| Compound | Space group | Case | Theory | Mean outward shift of the defect site's first shell of neighbours [Å] | Largest shift of a host atom [Å] |
|---|---|---|---|---|---|
| Ir₂Ba₂BGe₂ | C2/m | neutral germanium-on-boron antisite, periodic cell with 28 atoms | r²SCAN | 0.307 | 0.310 |
| SrSbO₂Cl | Cmcm | neutral antimony-on-strontium antisite, periodic cell with 30 atoms | r²SCAN | -0.014 | 0.167 |